Within harmonic transition-state theory on RPBE//rev-vdW-DF2, Si(CH3)(OH)(a) → CH3(a) + SiOH(a) on the molybdenum (110) surface is found to have a 200 °C forward rate constant, log10(k/s⁻¹) of 7.3, a 300 °C forward rate constant, log10(k/s⁻¹) of 8.3, a 400 °C forward rate constant, log10(k/s⁻¹) of 9.0 and a log10 of the backward rate constant in site⁻¹ s⁻¹ at 300 °C and unit coverages of 3.6.

the reaction RuO3* → RuO2* + O* on Ru(10-11) was studied in harmonic transition-state theory on r²SCAN+rVV10//rev-vdW-DF2 (remark: the same calculation in rev-vdW-DF2 missed its lab check on barriers), where its 200 °C forward rate constant, log10(k/s⁻¹) equals 11.0, its 300 °C forward rate constant, log10(k/s⁻¹) equals 11.4, its 400 °C forward rate constant, log10(k/s⁻¹) equals 11.6, its log10 of the backward rate constant in site⁻¹ s⁻¹ at 300 °C and unit coverages equals -0.3 and its log10 of the reaction probability per incident gas molecule at 300 °C equals 0.0.

the reaction CFC(O)O* → CC(O)O* + F* on Rh(211) was studied in harmonic transition-state theory on rev-vdW-DF2 (remark: this method missed its lab check on barriers), where its 200 °C forward rate constant, log10(k/s⁻¹) equals 7.4, its 300 °C forward rate constant, log10(k/s⁻¹) equals 8.5, its 400 °C forward rate constant, log10(k/s⁻¹) equals 9.2 and its log10 of the backward rate constant in site⁻¹ s⁻¹ at 300 °C and unit coverages equals -1.8.